ZnSiAs2 (zinc silicon arsenide) (R3m), at 600 K
functional: r2SCAN
remark: metallic, and in good metals electrons carry most of the heat; the lattice part leaves out scattering by electrons, so may be too high
single-grain lattice thermal conductivity κ_l (a axis, 100 nm grain): 5.2 W/mK
κ_L along b in a single 100 nm grain: 5.2 W/mK
lattice thermal conductivity along the c axis within a single 100 nm grain: 2.9 W/mK

V2CoBaO8 (P-3), at 300 K
functional: r2SCAN+U
median heat-carrier MFP: 9.5 nm
median v_g of heat-carrying phonons: 2.4 km/s
median lifetime of heat-carrying phonons: 4.3 ps

Cr3MnCu2Se8 (R-3m), at 600 K
functional: r2SCAN
remark: metallic, and in good metals electrons carry most of the heat; the lattice part leaves out scattering by electrons, so may be too high
lattice thermal conductivity along the a axis: 5.0 W/mK
b-direction phonon thermal conductivity k_ph: 5.0 W/mK
LTC along the c-axis: 4.7 W/mK

CrMgSr2N4 (Pmmn)
functional: r2SCAN
ion-clamped dielectric constant: 5.63
ε_0 − ε_∞: 8.96
refractive index: 2.37
optical anisotropy Δn: 0.162
R (below E_g): 0.166
α_el: 17.4 Å³ per formula unit